DFT results

Within DFT (r2SCAN), boundary diffusion of S in hcp Ru along the (10-12)[1-210] symmetric tilt boundary (remark: this method missed its lab check) is found to have a migration energy of the S–vacancy pair on Ru sites along [1-210] of 1.88 eV, a migration energy of the S–vacancy pair on Ru sites along [10-1-1] of 2.52 eV, a barrier to sulfur migration by an interstitial or interstitialcy mechanism along [1-210] of 1.02 eV and a barrier to sulfur migration by an interstitial or interstitialcy mechanism along [10-1-1] of 3.39 eV.